Relaxed structures from a DFT study of interstitial H in amorphous In-W-Zn oxide (In:W:Zn = 3:1:2)

They can include metastable forms and reference structures, such as a clean host or a free molecule. Learned potentials proposed many of the starting structures, and made any amorphous part.

A periodic cell (HIn30O95W10Zn20, charge +1), relaxed in r2SCAN:
156
Lattice="12.8307 0 0 0 12.8307 0 0 0 12.8307" pbc="T T T"
O 2.3 5.185 0.139
O 12.253 0.236 0.161
In 10.846 11.224 0.233
O 0.842 2.753 0.257
O 4.489 2.784 0.413
In 8.994 3.098 0.422
O 6.959 11.061 0.441
H 9.233 5.569 0.493
In 6.983 6.397 0.627
O 3.517 8.684 0.64
O 9.26 9.508 0.609
O 11.563 8.443 0.949
W 12.239 1.763 1.129
In 4.149 4.798 1.063
W 0.782 4.746 1.226
O 1.088 10.848 1.169
In 2.726 1.762 1.359
O 6.688 8.505 1.354
O 7.755 1.762 1.477
In 0.84 8.758 1.541
Zn 5.817 1.899 1.646
O 8.939 6.903 1.576
O 6.273 4.826 1.971
In 8.78 12.752 1.998
O 2.364 3.722 2.192
W 10.238 7.955 2.158
O 10.536 11.608 2.173
O 0.91 1.033 2.251
O 12.48 3.682 2.295
O 0.851 6.173 2.295
O 9.464 3.874 2.36
Zn 4.112 8.188 2.412
O 11.078 1.504 2.452
O 4.23 1.12 2.631
O 4.103 6.229 2.656
O 7.45 11.567 3.036
In 0.625 11.865 2.983
O 2.185 8.431 3.129
Zn 6.814 9.79 3.053
O 11.094 6.784 3.214
Zn 10.945 4.598 3.331
O 9.546 9.079 3.316
O 12.512 9.773 3.27
O 4.925 9.473 3.541
O 6.151 2.318 3.635
In 8.273 2.724 3.667
W 6.077 5.32 3.773
Zn 1.647 3.084 3.891
Zn 10.817 10.714 3.902
O 9.023 0.741 4.005
In 2.345 6.529 4.001
O 6.391 7.046 3.999
Zn 3.967 10.98 4.271
O 2.114 11.193 4.293
O 7.569 4.649 4.418
O 12.097 12.367 4.511
W 4.751 1.383 4.565
In 11.123 1.432 4.67
O 4.831 4.602 4.81
In 1.082 9.414 4.793
O 5.103 12.482 4.763
O 2.973 1.77 4.922
O 0.139 2.521 4.971
O 2.032 4.734 4.955
In 8.011 11.863 5.009
O 7.159 9.719 5.064
O 11.437 5.082 5.174
Zn 11.581 7.066 5.198
O 9.603 2.918 5.356
O 0.721 7.395 5.448
In 5.461 8.407 5.392
O 3.738 7.178 5.639
O 9.825 10.836 5.58
O 5.474 1.932 6.11
In 0.366 4.641 6.237
In 8.73 9.042 6.232
O 4.351 10.079 6.245
Zn 1.413 1.683 6.257
O 10.481 8.018 6.403
In 3.637 5.265 6.527
O 0.173 10.063 6.521
Zn 10.152 4.454 6.577
In 12.084 11.908 6.61
O 10.888 0.821 6.767
O 6.929 7.566 6.78
O 8.007 12.767 6.857
In 8.915 1.777 7.031
O 8.518 5.283 7.188
Zn 1.41 7.551 7.358
O 0.686 0.411 7.525
O 3.539 3.465 7.537
Zn 11.567 9.178 7.512
O 0.696 3.089 7.565
O 1.782 5.675 7.584
O 5.735 5.158 7.684
O 11.594 5.505 7.816
In 5.503 3.019 7.929
W 3.779 10.188 7.943
W 7.26 6.233 8.005
O 8.069 9.961 8.011
O 10.2 3.094 8.137
O 2.492 8.985 8.117
O 3.252 11.841 8.234
In 9.101 11.704 8.323
O 7.469 2.532 8.36
O 11.082 10.915 8.352
In 11.97 1.922 8.454
O 12.594 7.882 8.62
Zn 2.002 0.263 8.941
O 8.513 7.39 8.944
In 2.049 3.833 9.037
O 5.129 9.859 9.045
W 11.851 6.368 9.361
O 5.977 7.098 9.357
Zn 8.965 3.721 9.489
In 7.033 8.934 9.503
O 11.079 0.542 9.736
O 8.323 0.066 9.835
O 7.582 5.114 9.796
O 2.697 1.886 9.854
Zn 11.981 11.681 9.947
O 5.403 3.185 10.11
O 0.463 5.696 10.138
Zn 7.081 1.922 10.213
O 0.105 2.928 10.198
O 10.561 5.061 10.237
O 3.196 5.094 10.269
In 5.305 5.338 10.361
O 0.866 12.525 10.423
O 10.912 7.514 10.599
O 3.431 7.882 10.673
In 8.996 6.423 10.789
Zn 9.792 0.987 10.989
O 7.942 10.11 11.014
Zn 1.14 1.646 11.193
O 8.707 2.597 11.202
In 4.227 1.83 11.298
O 5.973 0.745 11.356
Zn 11.793 3.918 11.362
In 2.041 6.462 11.352
O 3.093 10.683 11.401
In 7.421 12.167 11.53
O 12.008 10.508 11.566
Zn 12.092 8.558 11.728
O 5.667 9.298 11.727
W 3.907 9.154 11.812
O 7.752 7.675 11.902
In 1.411 11.724 12.21
O 1.031 8.048 12.33
O 2.608 0.717 12.393
O 5.291 5.831 12.419
O 8.673 5.146 12.639
O 9.277 12.629 12.611
O 11.044 2.688 12.796
O 12.44 5.186 12.786
W 7.583 9.426 12.809

A periodic cell (HIn30O95W10Zn20, charge +1), relaxed in HSE06:
156
Lattice="12.8307 0 0 0 12.8307 0 0 0 12.8307" pbc="T T T"
O 12.248 0.25 0.183
O 2.31 5.202 0.153
In 10.817 11.264 0.225
O 0.848 2.745 0.261
O 4.499 2.792 0.411
In 9.003 3.093 0.428
O 6.967 11.047 0.398
H 9.214 5.567 0.488
In 6.984 6.394 0.616
O 3.511 8.691 0.644
O 9.251 9.497 0.572
O 11.558 8.431 0.971
W 12.245 1.769 1.139
In 4.154 4.806 1.054
W 0.802 4.726 1.234
O 1.121 10.883 1.168
O 6.707 8.504 1.34
In 2.741 1.769 1.363
O 7.75 1.767 1.463
In 0.83 8.812 1.523
O 8.943 6.89 1.557
Zn 5.816 1.915 1.669
O 6.255 4.844 1.97
In 8.722 12.747 1.981
O 0.934 1.03 2.242
O 2.37 3.713 2.183
W 10.233 7.935 2.151
O 10.464 11.616 2.152
O 12.492 3.664 2.29
O 0.852 6.114 2.325
O 9.47 3.841 2.372
Zn 4.075 8.18 2.423
O 11.124 1.496 2.472
O 4.23 1.148 2.646
O 4.094 6.217 2.665
O 7.402 11.581 3.038
In 0.656 11.89 2.998
O 2.139 8.411 3.11
Zn 6.787 9.791 3.051
O 11.075 6.776 3.217
O 12.525 9.83 3.242
Zn 10.959 4.591 3.326
O 9.555 9.067 3.285
O 4.905 9.451 3.555
O 6.168 2.285 3.666
In 8.277 2.715 3.677
W 6.059 5.321 3.769
Zn 1.637 3.087 3.893
Zn 10.82 10.747 3.879
O 9.024 0.738 3.977
In 2.331 6.532 4.007
O 6.385 7.032 4.012
Zn 3.969 10.968 4.289
O 2.113 11.169 4.292
O 7.545 4.639 4.389
O 12.108 12.375 4.518
W 4.744 1.389 4.58
In 11.118 1.422 4.682
O 4.829 4.594 4.804
In 1.05 9.419 4.775
O 5.066 12.498 4.777
O 2.972 1.781 4.919
O 0.129 2.515 4.978
O 2.016 4.741 4.956
In 8.022 11.864 4.984
O 7.15 9.696 5.051
O 11.445 5.072 5.189
Zn 11.573 7.055 5.211
O 9.587 2.889 5.37
O 0.716 7.42 5.442
In 5.461 8.389 5.395
O 9.796 10.826 5.545
O 3.742 7.157 5.627
O 5.437 1.929 6.129
In 0.366 4.632 6.246
In 8.722 9.035 6.196
Zn 1.409 1.687 6.257
O 4.373 10.06 6.267
O 10.472 8.043 6.387
In 3.619 5.256 6.513
O 0.158 10.082 6.498
Zn 10.143 4.441 6.573
In 12.123 11.936 6.622
O 10.906 0.824 6.779
O 6.91 7.554 6.801
O 8.029 12.763 6.828
In 8.925 1.764 7.053
O 8.511 5.296 7.17
Zn 1.399 7.549 7.36
O 0.71 0.417 7.541
Zn 11.556 9.208 7.499
O 0.704 3.094 7.569
O 3.553 3.494 7.564
O 1.772 5.672 7.57
O 5.751 5.151 7.678
O 11.583 5.51 7.839
In 5.511 3.029 7.934
W 7.26 6.216 8.007
O 8.07 9.934 7.98
W 3.792 10.174 7.951
O 10.204 3.085 8.138
O 2.502 8.988 8.11
O 3.271 11.82 8.239
O 11.083 10.961 8.342
In 9.088 11.666 8.275
O 7.461 2.508 8.358
In 11.986 1.945 8.463
O 12.567 7.891 8.607
O 8.503 7.378 8.945
Zn 2.026 0.25 8.96
In 2.057 3.83 9.048
O 5.13 9.84 9.053
W 11.841 6.387 9.362
O 5.979 7.077 9.364
Zn 8.993 3.724 9.503
In 7.037 8.913 9.466
O 8.391 0.02 9.81
O 11.183 0.618 9.816
O 7.598 5.107 9.773
O 2.718 1.884 9.869
Zn 11.982 11.705 9.972
O 5.4 3.208 10.115
O 0.451 5.751 10.145
Zn 7.084 1.957 10.223
O 0.156 2.974 10.192
O 3.173 5.114 10.276
O 10.567 5.069 10.255
In 5.275 5.349 10.362
O 0.904 12.507 10.457
O 10.898 7.514 10.588
O 3.398 7.894 10.697
In 8.988 6.415 10.78
Zn 9.792 0.979 10.977
O 7.898 10.087 10.985
Zn 1.145 1.649 11.185
O 8.712 2.593 11.206
O 5.979 0.719 11.28
In 4.251 1.831 11.3
Zn 11.819 3.927 11.371
In 2.019 6.472 11.374
O 3.142 10.693 11.429
In 7.426 12.148 11.476
O 11.931 10.511 11.566
Zn 12.064 8.576 11.735
W 3.912 9.148 11.827
O 5.662 9.246 11.751
O 7.767 7.661 11.904
In 1.493 11.76 12.237
O 1.006 8.058 12.345
O 2.652 0.734 12.406
O 5.301 5.821 12.415
O 8.659 5.131 12.643
O 9.242 12.634 12.597
O 11.052 2.693 12.819
O 12.471 5.181 12.803
W 7.581 9.413 12.79

A periodic cell (HIn30O95W10Zn20, charge +1), relaxed in r2SCAN:
156
Lattice="12.8307 0 0 0 12.8307 0 0 0 12.8307" pbc="T T T"
O 12.094 0.419 0.025
H 11.755 4.629 0.04
O 11.046 3.008 0.097
O 12.419 5.337 0.191
In 10.806 11.142 0.213
O 0.842 2.838 0.299
O 2.28 5.258 0.255
O 4.407 2.868 0.424
In 8.948 3.336 0.478
O 6.785 10.967 0.503
In 7.097 6.341 0.624
O 9.23 9.548 0.602
O 3.497 8.682 0.662
O 11.589 8.51 0.95
W 12.207 1.845 1.094
In 4.2 4.884 1.05
O 1.056 10.893 1.114
In 2.7 1.767 1.354
O 6.698 8.436 1.367
O 7.823 1.833 1.459
Zn 5.844 1.894 1.529
W 0.876 4.755 1.456
O 9.022 6.909 1.518
In 0.9 8.804 1.545
In 8.926 0.029 2.025
O 6.289 4.828 2.003
W 10.284 7.942 2.148
O 10.685 11.665 2.143
O 0.847 1.042 2.172
O 2.351 3.721 2.285
O 11.035 1.554 2.42
O 12.463 3.743 2.375
O 9.445 3.971 2.448
Zn 4.206 8.213 2.406
O 0.926 6.185 2.487
O 4.239 1.147 2.585
O 4.134 6.257 2.681
In 0.601 11.88 2.941
O 7.641 11.57 3.018
O 2.257 8.487 3.144
Zn 6.91 9.836 3.054
O 11.142 6.802 3.242
O 9.56 9.084 3.278
O 12.571 9.769 3.268
Zn 10.909 4.684 3.406
O 5.021 9.508 3.537
O 6.186 2.284 3.569
In 8.284 2.759 3.68
W 6.073 5.33 3.792
Zn 10.841 10.67 3.821
O 6.405 7.05 4.048
O 9.06 0.789 4.055
Zn 1.837 3.109 4.055
In 2.433 6.616 4.095
Zn 3.991 10.992 4.219
O 2.145 11.244 4.228
W 4.815 1.371 4.521
O 7.525 4.627 4.494
O 12.138 12.408 4.483
In 11.203 1.485 4.626
O 5.181 12.473 4.685
O 4.796 4.572 4.763
In 1.144 9.465 4.804
O 3.03 1.732 4.938
O 0.226 2.551 5.009
O 2.091 4.795 5.03
In 8.107 11.868 5.022
O 7.262 9.775 5.102
O 11.516 5.114 5.219
Zn 11.671 7.094 5.221
O 9.671 2.972 5.334
In 5.549 8.482 5.411
O 0.81 7.438 5.497
O 9.957 10.847 5.545
O 3.837 7.228 5.68
O 5.559 1.917 6.06
O 4.353 10.134 6.23
Zn 1.402 1.602 6.285
In 0.422 4.604 6.302
In 8.827 9.11 6.328
O 10.54 8.007 6.434
In 3.738 5.303 6.54
O 0.213 10.046 6.532
In 11.943 11.799 6.534
Zn 10.213 4.475 6.594
O 10.921 0.821 6.677
O 7.013 7.636 6.792
In 8.963 1.759 6.943
O 8.102 12.729 6.898
O 8.585 5.302 7.248
Zn 1.469 7.552 7.417
O 0.636 0.33 7.514
O 3.631 3.459 7.502
O 5.798 5.178 7.547
O 1.888 5.675 7.637
Zn 11.685 9.076 7.583
O 0.749 3.047 7.655
O 11.688 5.444 7.844
In 5.594 3.036 7.871
W 3.803 10.241 7.94
W 7.285 6.276 7.997
O 10.23 3.048 8.104
O 2.522 9.035 8.128
O 8.136 10.001 8.105
O 7.517 2.486 8.327
O 11.077 10.785 8.319
O 3.287 11.897 8.28
In 11.937 1.752 8.38
In 9.106 11.774 8.52
O 12.67 7.773 8.719
Zn 1.954 0.27 8.946
In 2.189 3.873 8.978
O 8.516 7.379 9.015
O 5.169 9.879 9.002
Zn 8.833 3.748 9.264
O 5.958 7.096 9.308
W 11.903 6.238 9.436
O 10.711 0.256 9.513
In 7.054 8.936 9.557
O 7.503 5.1 9.726
O 2.6 1.942 9.899
Zn 11.959 11.581 9.875
O 8.02 0.095 9.961
O 5.45 3.144 10.069
O 10.493 5.023 10.143
O 12.518 2.532 10.243
O 0.492 5.485 10.199
Zn 7.119 1.932 10.275
O 3.26 5.014 10.374
In 5.369 5.343 10.409
O 0.78 12.497 10.373
O 10.97 7.388 10.671
O 3.376 7.827 10.669
Zn 10.976 3.291 10.942
In 8.977 6.342 10.854
Zn 9.677 0.787 11.007
O 9.001 2.622 11.132
O 7.855 10.194 11.061
Zn 1.059 1.688 11.231
In 4.191 1.923 11.306
In 2.017 6.394 11.381
O 3.075 10.648 11.374
O 11.998 10.481 11.547
O 5.998 0.986 11.743
Zn 12.111 8.521 11.739
O 5.608 9.23 11.698
In 7.233 12.189 11.709
O 7.742 7.737 11.84
W 3.856 9.1 11.809
In 1.403 11.717 12.139
O 1.059 8.039 12.348
O 2.547 0.745 12.365
O 8.386 5.09 12.448
O 5.308 5.919 12.433
O 9.219 12.555 12.643
W 7.547 9.391 12.822

A periodic cell (HIn30O95W10Zn20, charge +1), relaxed in HSE06:
156
Lattice="12.8307 0 0 0 12.8307 0 0 0 12.8307" pbc="T T T"
O 12.079 0.431 0.05
O 11.051 3.003 0.119
H 11.77 4.606 0.07
O 12.438 5.311 0.193
In 10.75 11.176 0.201
O 0.851 2.827 0.299
O 2.287 5.259 0.252
O 4.431 2.872 0.421
In 8.956 3.327 0.479
O 6.816 10.959 0.469
In 7.11 6.323 0.613
O 9.222 9.525 0.579
O 3.488 8.694 0.668
In 4.205 4.895 1.037
O 11.58 8.477 0.973
W 12.217 1.845 1.106
O 1.095 10.922 1.11
In 2.722 1.78 1.356
O 7.801 1.843 1.439
O 6.71 8.437 1.365
W 0.891 4.736 1.453
O 9.005 6.902 1.54
In 0.885 8.846 1.524
Zn 5.838 1.956 1.607
In 8.827 0.013 2.001
O 6.272 4.837 2.002
O 10.574 11.678 2.117
O 0.882 1.033 2.154
W 10.273 7.925 2.152
O 2.359 3.712 2.276
O 11.1 1.552 2.449
O 12.481 3.736 2.364
Zn 4.17 8.209 2.423
O 9.455 3.933 2.453
O 0.935 6.135 2.497
O 4.236 1.201 2.623
O 4.128 6.246 2.686
O 7.561 11.596 3.041
In 0.658 11.902 2.955
O 2.212 8.463 3.124
Zn 6.887 9.833 3.065
O 11.125 6.795 3.25
O 12.587 9.827 3.23
O 9.579 9.083 3.262
Zn 10.919 4.679 3.401
O 6.208 2.266 3.625
O 5.003 9.486 3.561
In 8.294 2.753 3.694
W 6.063 5.338 3.786
Zn 10.854 10.715 3.792
O 9.064 0.785 4.015
Zn 1.826 3.113 4.057
In 2.421 6.615 4.099
O 6.399 7.044 4.056
O 2.153 11.214 4.234
Zn 4.001 10.982 4.254
O 7.517 4.635 4.457
O 12.155 12.408 4.473
W 4.804 1.386 4.558
In 11.2 1.471 4.633
O 5.136 12.498 4.718
O 4.807 4.575 4.767
In 1.115 9.46 4.778
O 3.028 1.748 4.958
O 0.218 2.546 5.018
O 2.08 4.801 5.03
In 8.133 11.871 5.008
O 7.266 9.761 5.098
O 11.522 5.097 5.233
Zn 11.662 7.075 5.234
O 9.656 2.945 5.346
In 5.554 8.468 5.42
O 0.807 7.453 5.488
O 9.956 10.852 5.519
O 3.838 7.217 5.664
O 5.528 1.919 6.096
Zn 1.394 1.614 6.3
In 0.424 4.596 6.309
In 8.834 9.119 6.298
O 4.39 10.124 6.265
O 10.534 8.025 6.42
In 3.729 5.306 6.527
O 0.211 10.056 6.504
In 11.976 11.815 6.533
Zn 10.204 4.465 6.597
O 10.94 0.821 6.675
O 6.997 7.636 6.816
O 8.138 12.727 6.879
In 8.975 1.752 6.96
O 8.57 5.318 7.227
Zn 1.467 7.554 7.414
O 0.642 0.339 7.537
O 3.642 3.489 7.51
O 5.799 5.19 7.551
O 1.883 5.675 7.622
Zn 11.682 9.093 7.567
O 0.752 3.06 7.668
In 5.597 3.067 7.881
O 11.682 5.446 7.857
W 7.287 6.271 8
W 3.821 10.237 7.958
O 10.225 3.039 8.104
O 2.547 9.035 8.127
O 8.172 9.995 8.082
O 7.509 2.48 8.322
O 11.103 10.811 8.304
O 3.292 11.881 8.291
In 11.938 1.756 8.389
In 9.144 11.763 8.486
O 12.653 7.773 8.706
Zn 1.959 0.262 8.972
In 2.206 3.885 8.973
O 8.514 7.367 9.014
O 5.176 9.883 9.025
Zn 8.834 3.731 9.288
O 5.969 7.098 9.315
W 11.895 6.25 9.432
O 10.734 0.26 9.508
In 7.075 8.933 9.508
O 7.504 5.102 9.712
O 8.057 0.05 9.921
O 2.602 1.961 9.912
Zn 11.963 11.588 9.906
O 5.436 3.179 10.063
O 10.492 5.03 10.141
Zn 7.106 1.88 10.22
O 12.509 2.527 10.243
O 0.479 5.524 10.202
O 3.243 5.051 10.361
In 5.354 5.36 10.4
O 0.805 12.484 10.42
O 10.961 7.381 10.657
O 3.357 7.843 10.702
In 8.971 6.33 10.846
Zn 9.664 0.782 10.982
Zn 10.987 3.308 10.96
O 7.825 10.153 11.04
O 9.01 2.618 11.124
Zn 1.065 1.712 11.235
In 4.205 1.938 11.296
In 1.999 6.406 11.393
O 3.127 10.663 11.399
O 5.964 0.903 11.566
O 11.903 10.472 11.553
In 7.223 12.142 11.64
O 5.609 9.194 11.74
Zn 12.076 8.531 11.752
W 3.867 9.103 11.829
O 7.757 7.716 11.854
In 1.498 11.762 12.169
O 2.595 0.769 12.376
O 5.327 5.899 12.427
O 1.031 8.04 12.36
O 8.409 5.081 12.453
O 9.169 12.561 12.62
W 7.544 9.366 12.816

A periodic cell (HIn30O95W10Zn20, charge -1), relaxed in r2SCAN:
156
Lattice="12.8307 0 0 0 12.8307 0 0 0 12.8307" pbc="T T T"
H 7.132 3.863 0.087
O 2.338 5.189 0.15
W 7.46 9.301 0.068
O 12.232 0.225 0.165
O 0.842 2.74 0.241
In 10.762 11.126 0.218
In 8.91 3.28 0.311
O 4.457 2.817 0.409
In 7.305 5.847 0.435
O 7.043 11.059 0.464
O 9.192 9.365 0.645
O 3.413 8.696 0.72
O 11.503 8.398 0.933
W 12.207 1.772 1.102
In 4.185 4.858 1.086
W 0.792 4.752 1.217
O 1.079 10.836 1.158
In 2.721 1.779 1.336
O 7.793 1.721 1.474
O 6.527 8.649 1.484
Zn 5.859 1.96 1.593
In 0.794 8.736 1.555
O 8.652 6.935 1.766
In 8.717 12.72 1.951
O 6.194 4.817 2.078
W 10.086 7.909 2.101
O 10.465 11.575 2.143
O 0.923 1.045 2.238
O 2.341 3.741 2.188
O 12.465 3.705 2.257
O 9.423 3.885 2.333
O 0.833 6.211 2.251
Zn 4.187 8.2 2.429
O 11.108 1.493 2.465
O 4.235 1.178 2.621
O 4.066 6.263 2.698
In 0.647 11.884 2.959
O 11.021 6.743 3.128
O 2.177 8.459 3.139
Zn 6.774 9.836 3.113
O 7.41 11.601 3.093
Zn 10.893 4.649 3.245
O 9.586 9.05 3.334
O 12.536 9.805 3.257
O 6.184 2.278 3.631
In 8.293 2.689 3.598
O 4.897 9.473 3.648
W 6.088 5.316 3.846
Zn 1.667 3.077 3.887
Zn 10.828 10.69 3.854
O 9.063 0.719 3.995
In 2.335 6.556 3.994
O 6.378 7.04 4.124
Zn 3.952 10.988 4.323
O 2.112 11.236 4.304
W 4.758 1.398 4.549
O 7.567 4.605 4.471
O 12.115 12.373 4.482
In 11.137 1.436 4.645
O 4.809 4.548 4.812
In 1.101 9.43 4.773
O 5.077 12.498 4.764
O 2.971 1.787 4.922
O 2.029 4.746 4.936
O 0.156 2.533 4.981
In 8.08 11.872 5.026
O 11.456 5.074 5.097
Zn 11.577 7.051 5.113
O 7.19 9.741 5.111
O 9.615 2.924 5.306
O 0.72 7.397 5.417
In 5.483 8.428 5.478
O 9.897 10.84 5.566
O 3.729 7.207 5.68
O 5.478 1.936 6.105
In 0.361 4.609 6.209
Zn 1.41 1.668 6.26
In 8.769 9.071 6.283
O 4.361 10.119 6.32
O 10.517 8.022 6.35
Zn 10.162 4.475 6.497
In 3.653 5.264 6.494
O 0.236 10.068 6.515
In 12.059 11.876 6.567
O 10.903 0.82 6.726
O 6.961 7.659 6.9
O 8.063 12.772 6.873
In 8.923 1.802 6.975
O 8.58 5.374 7.145
Zn 1.466 7.542 7.308
O 0.673 0.394 7.516
O 3.583 3.47 7.527
Zn 11.637 9.13 7.479
O 0.704 3.081 7.593
O 5.79 5.18 7.557
O 1.819 5.658 7.553
O 11.674 5.529 7.691
In 5.551 3.049 7.909
W 7.288 6.213 8.035
O 8.151 10.032 8.045
W 3.785 10.197 8.016
O 10.223 3.115 8.054
O 2.53 8.958 8.161
O 7.499 2.548 8.333
O 11.127 10.846 8.315
O 3.233 11.841 8.338
In 11.934 1.881 8.445
In 9.185 11.787 8.39
O 12.68 7.851 8.564
Zn 1.96 0.29 8.962
In 2.093 3.867 8.986
O 8.555 7.423 8.991
O 5.153 9.866 9.091
W 11.918 6.32 9.285
Zn 9.012 3.734 9.446
O 5.976 7.086 9.359
In 7.08 8.939 9.47
O 10.879 0.385 9.554
O 7.611 5.132 9.718
O 8.194 0.059 9.848
O 2.65 1.936 9.873
Zn 11.97 11.631 9.917
O 5.429 3.214 10.087
O 10.626 5.068 10.054
O 0.522 5.609 10.06
Zn 7.123 1.912 10.219
O 12.726 2.807 10.233
O 3.209 5.072 10.282
In 5.307 5.372 10.418
O 0.787 12.563 10.418
O 11.021 7.51 10.517
O 3.464 7.811 10.746
In 9.099 6.491 10.8
Zn 9.759 0.905 10.98
O 8.821 2.588 11.076
O 7.829 10.062 11.053
Zn 1.11 1.7 11.215
In 4.231 1.879 11.29
O 5.964 0.781 11.389
Zn 11.665 3.933 11.368
In 2.01 6.423 11.353
O 2.953 10.624 11.378
In 7.34 12.092 11.525
O 11.988 10.489 11.562
Zn 12.094 8.53 11.745
W 3.802 9.136 11.882
O 5.54 9.38 11.87
O 7.636 7.64 11.955
In 1.34 11.757 12.211
O 1.042 8.042 12.322
O 2.603 0.716 12.369
O 9.182 5.33 12.477
O 5.355 5.85 12.456
O 9.279 12.564 12.548
O 12.517 5.167 12.709
O 11.004 2.688 12.827

A periodic cell (HIn30O95W10Zn20, charge -1), relaxed in HSE06:
156
Lattice="12.8307 0 0 0 12.8307 0 0 0 12.8307" pbc="T T T"
W 7.479 9.306 0.041
H 7.149 3.861 0.132
O 12.239 0.237 0.17
O 0.865 2.719 0.236
O 2.358 5.213 0.182
In 10.764 11.19 0.214
In 8.932 3.288 0.319
O 4.476 2.81 0.41
In 7.303 5.841 0.427
O 7.075 11.066 0.398
O 9.197 9.353 0.619
O 3.428 8.732 0.719
O 11.495 8.373 0.952
W 12.219 1.776 1.097
In 4.198 4.855 1.083
W 0.82 4.727 1.234
O 1.084 10.866 1.16
In 2.743 1.777 1.347
O 7.786 1.727 1.486
O 6.56 8.686 1.459
In 0.762 8.785 1.544
Zn 5.861 1.976 1.643
O 8.643 6.933 1.749
In 8.665 12.709 1.931
O 6.166 4.806 2.087
W 10.069 7.902 2.092
O 10.404 11.577 2.129
O 0.943 1.031 2.22
O 2.345 3.721 2.184
O 12.471 3.677 2.235
O 9.442 3.848 2.343
O 0.825 6.138 2.297
Zn 4.122 8.187 2.444
O 11.149 1.482 2.46
O 4.242 1.21 2.646
O 4.045 6.248 2.706
In 0.653 11.903 2.976
O 10.986 6.741 3.13
O 2.113 8.431 3.121
Zn 6.727 9.845 3.102
O 7.353 11.623 3.086
Zn 10.909 4.651 3.236
O 12.524 9.849 3.235
O 9.58 9.044 3.308
In 8.303 2.669 3.603
O 6.202 2.236 3.699
O 4.861 9.445 3.653
Zn 1.646 3.079 3.891
W 6.071 5.297 3.85
Zn 10.81 10.721 3.853
O 9.073 0.704 3.967
In 2.321 6.553 4.008
O 6.37 7.01 4.124
Zn 3.938 10.966 4.346
O 2.094 11.202 4.301
O 7.549 4.585 4.445
O 12.109 12.371 4.499
W 4.747 1.396 4.579
In 11.122 1.42 4.652
O 4.805 4.541 4.826
In 1.048 9.429 4.758
O 5.028 12.502 4.783
O 2.964 1.796 4.913
O 2.007 4.749 4.942
O 0.132 2.511 4.968
In 8.07 11.872 4.99
O 11.455 5.068 5.109
Zn 11.548 7.046 5.122
O 7.152 9.711 5.082
O 9.593 2.883 5.326
O 0.699 7.418 5.416
In 5.472 8.39 5.468
O 9.827 10.818 5.547
O 3.725 7.174 5.669
Zn 1.41 1.682 6.245
O 5.404 1.914 6.153
In 0.354 4.635 6.221
In 8.718 9.031 6.227
O 10.485 8.048 6.331
O 4.365 10.076 6.331
Zn 10.147 4.456 6.487
In 3.62 5.252 6.502
O 0.193 10.092 6.493
In 12.12 11.932 6.599
O 10.921 0.827 6.753
O 8.058 12.772 6.83
O 6.935 7.623 6.907
In 8.936 1.782 7.014
O 8.567 5.378 7.107
Zn 1.417 7.544 7.324
O 0.723 0.41 7.53
O 1.79 5.666 7.55
Zn 11.575 9.193 7.456
O 0.712 3.094 7.555
O 3.572 3.51 7.588
O 5.802 5.157 7.553
O 11.661 5.544 7.711
In 5.534 3.052 7.934
W 7.291 6.174 8.032
O 8.1 9.969 7.995
W 3.789 10.165 8.016
O 10.231 3.113 8.061
O 2.512 8.962 8.159
O 7.477 2.515 8.323
O 11.105 10.937 8.318
In 9.125 11.695 8.29
O 3.266 11.808 8.327
In 11.98 1.943 8.445
O 12.607 7.898 8.539
Zn 2.011 0.269 8.979
In 2.05 3.842 9.034
O 8.538 7.405 8.987
O 5.14 9.813 9.091
W 11.891 6.367 9.281
O 5.972 7.036 9.369
Zn 9.066 3.74 9.477
In 7.067 8.892 9.455
O 11.109 0.561 9.707
O 7.657 5.116 9.677
O 8.353 0.013 9.804
O 2.718 1.905 9.884
Zn 11.976 11.689 9.96
O 5.431 3.249 10.106
O 10.659 5.074 10.081
O 0.508 5.741 10.06
Zn 7.144 1.941 10.204
O 0.107 2.955 10.183
O 3.153 5.081 10.307
In 5.235 5.38 10.421
O 10.983 7.525 10.511
O 0.864 12.548 10.463
In 9.087 6.482 10.793
O 3.446 7.806 10.784
Zn 9.802 0.931 10.981
O 7.815 10.043 11.008
O 8.81 2.588 11.089
O 5.993 0.728 11.246
Zn 1.157 1.69 11.204
In 4.283 1.862 11.297
Zn 11.766 3.949 11.359
In 1.982 6.439 11.398
O 3.003 10.627 11.388
In 7.401 12.081 11.451
O 11.915 10.492 11.555
Zn 12.056 8.548 11.757
O 7.641 7.641 11.948
W 3.826 9.136 11.888
O 5.555 9.352 11.867
In 1.441 11.786 12.246
O 1.011 8.058 12.348
O 2.679 0.711 12.399
O 9.161 5.327 12.463
O 5.365 5.828 12.454
O 9.27 12.592 12.541
O 12.574 5.17 12.722
O 11.036 2.692 12.805
